First-principles data

Formula; Space group; Case; lab value; Method; Remark; Result
MoTe4Br; -; atomically thin sheet, in-plane uniaxial ε = -1%, ⊥ shortest lattice translation; -; DFT-r2SCAN; -; "energy relative to the unstrained cell 0.196 meV/atom; uniaxial stress, positive in tension -0.133 N/m"
Pb2SbAuTe5; No. 156; -; -; SCAN; -; density of states within about 0.2 eV of the Fermi level 0.645 states/eV per atom
Ga2InN3; No. 164; fixed Sc2InN3 cell; -; SCAN; doubtful; density of states within about 0.4 eV of the Fermi level 0.056 states/eV per atom
PdNiSi2; No. 11; (001)-plane biaxial strain: +1.5%, cell clamped out of plane; -; DFT-PBE; -; "density of states within about 0.2 eV of the Fermi level 0.335 states/eV per atom; energy relative to the unstrained cell 6.744 meV/atom; mean in-plane stress, positive in tension 5.027 GPa"
NaIrSi3; No. 107; -; -; SevenNet-0 (machine-learned potential); "doubtful: it relaxed to a cell whose proportions differ from the given one's by over 8%; without LO-TO splitting"; top optical phonon 364 cm-1
GePb7C7Sn; No. 156; -; -; MACE-MPA-0 (machine-learned potential); without LO-TO splitting; top optical phonon 450 cm-1
Mg10GaAs; No. 38; -; -; r²SCAN+rVV10; doubtful; density of states within about 0.4 eV of the Fermi level 0.339 states/eV per atom
InGa2AlS6; R3; -; -; DFT-PBEsol; -; volume 19 Å³/atom
LaFe12B6; No. 166; -; -; DFT-PBE; -; energy of formation -0.3 eV/atom
NiS3; Pmmm; -; -; DFT-PBEsol; -; density of states within about 0.2 eV of the Fermi level 0.487 states/eV per atom
HfH2; No. 139; fixed TiH2 cell; -; DFT-PBEsol; without LO-TO splitting; top optical phonon 1622 cm-1
ZrMoC2; No. 166; -; -; DFT-PBE; -; "density of states within about 0.2 eV of the Fermi level 0.330 states/eV per atom; mean Fermi velocity 4.860 10⁵ m/s"
Au3CuSn4; No. 51; +3% strain applied along the [001] axis; -; DFT-PBEsol; -; longest distance from Cu to its first shell of neighbours 2.726 Å
NiAs-type MgTe; No. 194; -; MgTe (β, wurtzite, P63mc): static permittivity 6.1; DFT-PBE; -; static permittivity 21
LaZn2GaAs; P4/nmm; -; -; PET-OMat-S (machine-learned potential); -; "elastic constant C44 29.66 GPa; Poisson's ratio (Hill average) 0.352; longitudinal speed of sound in a polycrystal 3.800 km/s; transverse speed of sound in a polycrystal 1.815 km/s; elastic Debye temperature 221.8 K"
MgCuPCl; No. 160; fixed MgMnPCl cell; -; PBE+D3(BJ); -; "mean distance to the nearest neighbour 2.381 Å; mean distance from the Cu site to its 3 nearest neighbours 2.223 Å"